Computed values

Compound  Space group  Case  Functional  Theoretical Kane energy at the minimum direct band gap [eV]
pyrochlore Y₂Pt₂O₇  -  gap: HSE06, wavelength: 275, thickness: 500  r²SCAN  0.02
Zn₂Ti₃O₈  P6₃mc  gap: HSE06, wavelength: 450, thickness: 500  r²SCAN  0.22